OH-terminated amorphous HfO2 (6.7 OH nm⁻²), reaction OH* + BuPO3H2 → O2P(OH)Bu* + H2O (BuPO3H2 = butylphosphonic acid), supercell area of 1.19 nm²
functional: optB88-vdW//r²SCAN+rVV10
remark: not checked against measurements; one patch of a glass that a learned potential made
reaction energy from the separated reactants to the adsorbed products: -2.12 eV
energy of the separated products relative to the separated reactants: -1.61 eV
desorption energy E_des of the gas-phase product: 0.51 eV

reaction Ni(tmeda)Cl2* → NiCl2* + tmeda* on Ni/Si-terminated NiSi(111), tmeda: tetramethylethylenediamine
functional: rev-vdW-DF2
remark: this method puts whole depositions too far uphill
reaction energy at infinite separation of the adsorbed species: -1.59 eV

pristine W(110), reaction [S]* + Ta(NtBu)(NMe2)3 → NMe2* + [S]Ta(NtBu)(NMe2)2* (Ta(NtBu)(NMe2)3 = (tert-butylimido)tris(dimethylamido)tantalum) at a full inhibitor layer of butanethiol (bound by BuSH → C4H9* + S* + ½ H2; 2.7 per nm²), supercell area of 1.48 nm²
functional: optB88-vdW//r²SCAN+rVV10
remark: not checked against measurements; the separated products may be too high
energy of the separated products relative to the separated reactants: 2.74 eV

the reaction Al(Me-amd)Cl* → AlCl* + Me-amd* on Al-terminated θ-CuAl2(001), Me-amd: N,N'-dimethylacetamidinate
functional: RPBE//rev-vdW-DF2
remark: this method puts whole depositions too far uphill
reaction energy at infinite separation of the adsorbed species: 0.06 eV

elementary step cyclo[CH2CH2CH2CHCH]* → cyclo[CH2CH2CHCHCH]* + H* on the Co/Si-terminated CoSi2(110) surface
functional: rev-vdW-DF2
remark: not checked against measurements
reaction energy at infinite separation of the adsorbed species: 0.52 eV

reaction HCOOH* → HCO* + OH* on Mo(110) precovered with 1.7 PhEt per nm², 1.75 nm² cell, PhEt: ethylbenzene
functional: optB88-vdW//rev-vdW-DF2
remark: not checked against measurements; the search may have missed a lower arrangement of the layer
reaction energy at infinite separation of the adsorbed species: -1.31 eV

OH-terminated amorphous SiO2 (4.1 OH nm⁻²), reaction O-H* + Ru(acac)2(CO)2 → O-Ru(acac)(CO)2* + Hacac (Ru(acac)2(CO)2 = bis(acetylacetonato)dicarbonylruthenium), supercell area of 1.45 nm²
functional: ωB97M-V//r²SCAN+rVV10
remark: not checked against measurements; one patch of a glass that a learned potential made; the slab has a lower form
reaction energy from the separated reactants to the adsorbed products: -1.00 eV
energy of the separated products relative to the separated reactants: 1.06 eV
ΔEr for non-interacting reactants going to non-interacting products, with the surface annealed: 0.73 eV
desorption energy E_des of the gas-phase product: 2.06 eV

reaction Ru(MeCp)* → Ru(cyclo[C(CH2)CHCHCHCH])* + H* on Ru(0001)
functional: RPBE//rev-vdW-DF2
remark: this method puts whole depositions too far uphill
reaction energy at infinite separation of the adsorbed species: 0.47 eV

the reaction Ti(NH3)I2* → Ti(NH2)I2* + H* on N/Ti-terminated TiN(100)
functional: r²SCAN+rVV10//rev-vdW-DF2
remark: this method puts whole depositions too far uphill
reaction energy at infinite separation of the adsorbed species: -0.64 eV

reaction SiFI2(a) → SiFI(a) + I(a) on RhSi(011) in the MnP structure with Si termination (axes b < a < c)
functional: rev-vdW-DF2
remark: not checked against measurements
reaction energy at infinite separation of the adsorbed species: -0.56 eV

elementary step AlH(CH3)2Cl* + * → AlH(CH3)2* + Cl* on Al3Ti(110) with Al termination
functional: optB88-vdW//rev-vdW-DF2
remark: this method puts whole depositions too far uphill
reaction energy at infinite separation of the adsorbed species: 0.12 eV

the reaction SiClCH3* → SiCH3* + Cl* on Si-terminated hexagonal MoSi2(10-11)
functional: RPBE//rev-vdW-DF2
remark: not checked against measurements
reaction energy at infinite separation of the adsorbed species: -0.36 eV

β-Si3N4(0001) with 6.0 OH/nm² and 6.0 NH/nm², reaction O-H* + Hf(MeCp)2Me(OMe) → O-Hf(MeCp)2(OMe)* + CH4 (Hf(MeCp)2Me(OMe) = methoxo(methyl)bis(methylcyclopentadienyl)hafnium), supercell area of 1.50 nm²
functional: rev-vdW-DF2//r²SCAN+rVV10
remark: not checked against measurements; the slab has a lower form
reaction energy from the separated reactants to the adsorbed products: -2.34 eV
energy of the separated products relative to the separated reactants: -2.17 eV
ΔEr for non-interacting reactants going to non-interacting products, with the surface annealed: -2.24 eV
desorption energy E_des of the gas-phase product: 0.17 eV

loss of one H atom from adsorbed Pt(CH3)2 to the Pt(111) surface, leaving Pt(CH2)(CH3)* and H*
functional: rev-vdW-DF2
remark: this method puts whole depositions too far uphill
reaction energy at infinite separation of the adsorbed species: -0.33 eV

*CH2CH + *O → *CH2C + *OH on Ir(211)
functional: optB88-vdW//rev-vdW-DF2
remark: not checked against measurements
reaction energy at infinite separation of the adsorbed species: 0.19 eV

CH3N(ads) → CH2N(ads) + H(ads) on NiAl(110) with mixed Al/Ni termination
functional: RPBE//rev-vdW-DF2
remark: not checked against measurements
reaction energy at infinite separation of the adsorbed species: 0.53 eV

fluorosilicate glass (SiOF) with 7% F (modelled as Si36F8O68), reaction Si-F + HF → Si-F + HF of one molecule with one Si-F bond, at one 1.59 Å bond picked as typical, with the attacked Si bonded to 1 F and 3 O, and the leaving F to 1 Si
functional: r²SCAN on r²SCAN+rVV10 geometries
remark: the same calculation in r2SCAN+rVV10 missed its lab check on reaction energies; the glass is a bond-switching model; an exchange, so it measures only a rearrangement of the glass
energy of reaction (referenced to the free gas and pristine glass, with the byproduct desorbed to the gas phase, negative when favorable): 0.00 eV

reaction Al(CH3CH(CH2)CH3)(EtCp)* → Al(CH3CH(CH2)CH3)* + (EtCp)* on Al-terminated RuAl(100)
functional: optB88-vdW//rev-vdW-DF2
remark: this method puts whole depositions too far uphill
reaction energy at infinite separation of the adsorbed species: 0.41 eV

OH-terminated amorphous Ta2O5 (4.7 OH nm⁻²), reaction O-H* + Ru(EtCp)2 → O-Ru(EtCp)* + EtCpH (Ru(EtCp)2 = bis(ethylcyclopentadienyl)ruthenium) at a full inhibitor layer of ethanol (bound by EtOH + OH* → C2H5O* + H2O; 4.7 per nm²), less one molecule per cell,, supercell area of 1.27 nm²
functional: HSE06-D3(BJ)//r²SCAN+rVV10
remark: not checked against measurements; one patch of a glass that a learned potential made; the slab has a lower form
reaction energy from the separated reactants to the adsorbed products: 0.77 eV
energy of the separated products relative to the separated reactants: 1.30 eV

non-crystalline Al2O3 with 7.2 OH groups per square nanometre and Ru(CO)3(tmm·H) grafted onto O by reaction of Ru(tmm)(CO)3 with a surface O-H group, reaction Ru(CO)3(tmm·H)* + H2 → Ru(CO)2(tmm·H)(H2)* + CO, supercell area of 1.11 nm²
functional: optB88-vdW//r²SCAN+rVV10
remark: not checked against measurements; one patch of a glass that a learned potential made; the precursor's own reaction is doubtful; the slab has a lower form
reaction energy from the separated reactants to the adsorbed products: 0.94 eV
energy of the separated products relative to the separated reactants: 1.19 eV
desorption energy E_des of the gas-phase product: 0.25 eV

reaction HCl* → Cl* + H* on Si-terminated ZrSi2(021) (axes c < a < b)
functional: optB88-vdW//rev-vdW-DF2
remark: not checked against measurements
reaction energy at infinite separation of the adsorbed species: -1.99 eV

the reaction CH3C(N)NC(CH2)O* + O* → CH3C(N)NC(CH)O* + OH* on Cu(111)
functional: RPBE//rev-vdW-DF2
remark: not checked against measurements
reaction energy at infinite separation of the adsorbed species: 0.25 eV

loss of one N(CH3)2 ligand from Al(N(CH3)2)2I* to form Al(N(CH3)2)I* and N(CH3)2* on aluminum-terminated Al3Ta(110)
functional: r²SCAN+rVV10//rev-vdW-DF2
remark: this method puts whole depositions too far uphill
reaction energy at infinite separation of the adsorbed species: 0.39 eV

Langmuir–Hinshelwood step SiCH3* + H* → CH4* + Si* on Co/Si-terminated CoSi(100)
functional: rev-vdW-DF2
remark: not checked against measurements
reaction energy at infinite separation of the adsorbed species: 0.03 eV

surface reaction CH2NCH2* → CH2NCH* + H* on the Ni-terminated δ-Ni2Si(100) surface (axes b < a < c)
functional: RPBE//rev-vdW-DF2
remark: not checked against measurements
reaction energy at infinite separation of the adsorbed species: 0.29 eV

reaction Al(N(CH3)2)(C2H5)2* → Al(N(CH3)2)(C2H5)* + C2H5* on Al/Sc-terminated Al3Sc(111)
functional: rev-vdW-DF2
remark: this method puts whole depositions too far uphill
reaction energy at infinite separation of the adsorbed species: -0.15 eV

2×1-reconstructed clean Si(001), reaction Si3H8(g) → SiH(SiH3)2* + H* (dissociative adsorption) at neighbouring atoms of two dimers in one row (bare Si and bare Si), surface supercell of 2.36 nm²
functional: RPBE//r²SCAN+rVV10
remark: not checked against measurements; a state with two lone dangling bonds may have a lower, spin-polarized form
energy change on going from the separated reactants to the product: -1.43 eV

loss of one H atom from adsorbed CHNH to the Rh(111) surface, leaving HCN* and H*
functional: r²SCAN+rVV10//rev-vdW-DF2
remark: not checked against measurements; the slab's lower magnetic state isn't used
reaction energy at infinite separation of the adsorbed species: 0.15 eV

amorphous MoO3 with 4.1 OH per nm² (a model of molybdenum's native oxide), reaction C3H9OSi* + H2O → C3H10OSi + OH* at a full inhibitor layer of (dimethylamino)trimethylsilane (bound by SiMe3(NMe2) + H* → SiC3H9* + C2H7N; 2.7 per nm²), 1.46 nm² cell
functional: rev-vdW-DF2//r²SCAN+rVV10
remark: r2SCAN+rVV10 missed its lab check on layers' densities and losses; one patch of a glass that a learned potential made
reaction energy from the separated reactants to the adsorbed products: 0.00 eV
energy of the separated products relative to the separated reactants: 0.66 eV
desorption energy E_des of the gas-phase product: 0.66 eV

Cu2O(100) with 5.6 bridging OH/nm² (model of native copper oxide), reaction [C6H6N]* + HfCl4 → Cl* + [C6H6N]HfCl3 at a full inhibitor layer of aniline (bound by aniline + OH* → C6H6N* + H2O; 4.2 per nm²), supercell area of 1.43 nm²
functional: optB88-vdW//r²SCAN+rVV10
remark: not checked against measurements; in the adsorbed product the ligand only bridges to the surface
reaction energy from the separated reactants to the adsorbed products: 0.53 eV

clean TiSi2(001) with the C54 structure, reaction HfCl4 → HfCl3* + Cl* at a full inhibitor layer of butylphosphonic acid (bound by BuPO3H2 → PC4H10O3* + H*; 3.8 per nm²), less one molecule per cell,, supercell area of 1.57 nm²
functional: optB88-vdW//r²SCAN+rVV10
remark: not checked against measurements; other bonds change too; the slab has a lower form
reaction energy from the separated reactants to the adsorbed products: -1.61 eV

La2Si2O7 (amorphous), reaction La-O + H2O → La-OH + H-O of one molecule with one La-O bond, for one 2.75 Å bond chosen for a low-energy transition state, attacked La bonded to 8 O, leaving O bonded to 1 Si and 2 La at 92° and 98° to that bond
functional: r²SCAN on r²SCAN+rVV10 geometries
remark: the same calculation in r2SCAN+rVV10 missed its lab check on reaction energies; a learned potential made the glass; other bonds change too; the search is unsure in glasses with a metal; the attacked bond doesn't fully break; the product is barely a minimum
ΔrE relative to the infinitely separated molecule and glass, negative if exoergic: -0.55 eV